Simulation summary

| crystal | space group | functional | plasma frequency [eV] | rms Fermi velocity [×10⁵ m/s] | resistivity times mean free path [×10⁻¹⁶ Ω m²] | lowest plasma frequency [eV] | highest plasma frequency [eV] | resistivity times mean free path along best axis [×10⁻¹⁶ Ω m²] |
|---|---|---|---|---|---|---|---|---|
| tetragonal NbPt12Sn3 | P4/mmm | r2SCAN meta-GGA | 2.17 | 3.14 | 36.5 | 1.67 | 2.38 | 30.1 |